Calculated properties

Calculations on a C atom (in C5H5Ru; bonded to H, 2 C and Ru; one of 5 alike) of the adsorbed product of the step N-H* + RuCp2 → N-Ru(C5H5)* + CpH on β-Si3N4 (0001) facet functionalized with NH2 at 6.0/nm² and NH at 6.0/nm² (θ = 0.67 nm⁻²) with r²SCAN ΔSCF on r²SCAN+rVV10 geometries (remark: not checked against measurements; the product may have lower forms) yield a core-level C 1s binding-energy shift (relative to C bonded to H, 2 C and Ru in gaseous RuCp2) of -1.15 eV, an initial-state part of the C 1s shift (relative to C bonded to H, 2 C and Ru in gaseous RuCp2) of -0.28 eV and a final-state (screening) part of the C 1s shift (relative to C bonded to H, 2 C and Ru in gaseous RuCp2) of -0.87 eV.

Calculations on Ar_i in Si (defect conc. 1E20/cm³, charge 0) with PBEsol (partly with r²SCAN force constants) + T-matrix and Boltzmann transport (remark: the same calculation in r2SCAN missed its lab check) yield a mean phonon-defect scattering rate (1 THz) of 0.16 ns⁻¹, a mean phonon-defect scattering rate (1.5 THz) of 0.97 ns⁻¹, a mean phonon-defect scattering rate (2 THz) of 4.4 ns⁻¹, a mean phonon-defect scattering rate (3 THz) of 83 ns⁻¹, a mean phonon-defect scattering rate (4 THz) of 110 ns⁻¹ and a mean phonon-defect scattering rate (6 THz) of 150 ns⁻¹.

With B3LYP-D4/C-PCM with no outer waters, we obtain for aqueous C2H3N3 (singlet, protonated at ring N; ligand, in any protonation state: 1,2,4-triazole) a N-H bond length of the most positive H of 1.020 Å and a zero-point energy of 157.5 kJ/mol.

With rev-vdW-DF2 with HSE06 band edges, we obtain for B_Te in rhombohedral Sb2Te3 (R-3m, rhombohedral) (at the 6c position, 3 × Sb at ⟨d⟩ = 3.00 Å, Δμ = 0 for every species exchanged, relative to its elemental phase) (remark: an unsure finite-size correction; not checked against measurements) a formation energy with Fermi level in mid gap of 2.85 eV and a most stable charge with Fermi level in mid gap of -2 e.

Calculations on 1/6[11-2](111) slip in BAs (F-43m, cubic) (glide set, electron-doped to 2×10²⁰ e⁻/cm³) with r²SCAN (remark: not checked against measurements) yield a unstable stacking fault energy (relaxed only along the normal) of 2476 mJ/m², a fraction of the slip at the energy's maximum (relaxed only along the normal) of 0.5, a greatest restoring stress (relaxed only along the normal) of 43.22 GPa and a fault energy after the whole slip (relaxed only along the normal) of 62.8 mJ/m².

With optB86b-vdW, we obtain for 3R-stacked bilayer MoSe2 (AbA BcB) (under -1% biaxial strain, stacking listed bottom to top, anions in uppercase) (remark: not checked against measurements) a computed band gap of 1.27 eV.

Calculations on aqueous-phase Ge–H bond breaking by F⁻ attack on a GeH(GeH3)(OH)–H cluster representing germanium (3 extra explicit H2O, [etchant] = 1 M, associative pathway) with ωB97M-V/SMD//B3LYP-D4 (remark: this method missed its lab check; in ωB97M-V/SMD it lies below a neighboring minimum, so is no barrier from that side) yield a Gibbs energy of the third transition state relative to the separated reactants (H transfer, 25 °C) of 137.9 kJ/mol.

With r²SCAN, we obtain for tetragonal W5Si3 (remark: not checked against measurements) a product ρλ of resistivity and mean free path (constant mean free path, along a) of 14.9 ×10⁻¹⁶ Ω m², a product ρλ of resistivity and mean free path (constant mean free path, along c) of 17.5 ×10⁻¹⁶ Ω m² and a product ρλ of resistivity and mean free path (constant mean free path, averaged over directions) of 15.7 ×10⁻¹⁶ Ω m².

With rev-vdW-DF2, we obtain for TaF2 adsorbed on N-terminated ε-TaN(10-11) a shortest bond from adsorbate Ta to surface N of 1.95 Å, a shortest bond from adsorbate Ta to surface Ta of 2.82 Å, a shortest bond from adsorbate F to surface Ta of 2.10 Å and a longest Ta-F bond length within the adsorbate of 2.09 Å.

With ωB97X-D3(BJ), we obtain for gaseous SiMe3(OMe)⁺ (doublet, cation of: methoxytrimethylsilane) a zero-point energy of 4.128 eV.

With transition-state theory on ωB97M-V//r²SCAN+rVV10, we obtain for the reaction O-H* + Ru(EtCp)2 → O-Ru(EtCp)* + EtCpH (Ru(EtCp)2 = bis(ethylcyclopentadienyl)ruthenium) at a full inhibitor layer of benzotriazole (bound by benzotriazole + OH* → C6H4N3* + H2O; 2.1 per nm²), less one molecule per cell, on amorphous SiO2 with 4.1 OH per nm² (1.45 nm² cell, gas at 10 Pa) (remark: not checked against measurements; one patch of a glass that a learned potential made; the reference layer relaxed to a lower form; the slab has a lower form; with estimated vibrations) a Arrhenius activation energy of the reaction from the adsorbed state (250 °C) of 1.93 eV, a log10 of the rate constant of the reaction from the adsorbed state in s⁻¹ (250 °C) of -4.9, a log10 of the reverse rate constant in s⁻¹ (250 °C) of 6.4, a Arrhenius activation energy of desorption of the gaseous product (250 °C) of 1.20 eV, a log10 of the rate constant of desorption of the gaseous product in s⁻¹ (250 °C) of 3.6 and a log10 of the forward rate per site in s⁻¹, ignoring the reverse reaction (250 °C) of -10.4.

With r²SCAN, we obtain for the +2 charge state of a peroxide created by self-trapping of holes in a-In-Ga-O (In-to-Ga ratio of 1 to 5) (localized within a few Å of a VBM O site, initial d(O–Ga) = 1.84, 1.89, 1.95 Å, E_F = E_CBM, vs. the pristine film) (remark: a learned potential made the glass; not checked against measurements, and a related check on crystals missed; one site in one model) a formation energy (charge +2) of 3.62 eV.

With RPBE//rev-vdW-DF2, we obtain for the elementary step COH* + * → CO* + H* on Al3Ta(110) with Al termination an activation barrier from the adsorbed reactant of 0.81 eV.

With ωB97M-V/SMD//B3LYP-D4 with no outer waters, we obtain for aqueous-phase [La(OH)2(H2O)5]+ (distorted pentagonal bipyramidal, singlet) an intrinsic atomic orbital charge on La of 1.68 e, a mean intrinsic atomic orbital charge per hydroxide ligand of -0.60 e, a mean intrinsic atomic orbital charge per water ligand of 0.10 e and an intrinsic atomic orbital charge on the most positive H of 0.427 e.

Calculations on the process RuH(PF3)4(g) + e⁻ → Ru(PF3)4(g) + H⁺(g) + 2e⁻ with PBE0-D3(BJ)//ωB97X-D3(BJ) (remark: not checked against measurements) yield a thermochemical threshold energy at 0 K of 16.37 eV.

Calculations on the gas-phase dissociation MoO(Me-amd) → Mo(Me-amd) + O (Me-amd: N,N'-dimethylacetamidinato) with CCSD(T)//ωB97X-D3(BJ) (remark: not checked against measurements; some of this molecule's thresholds have a large triples correction) yield a bond dissociation energy at 0 K of 7.28 eV.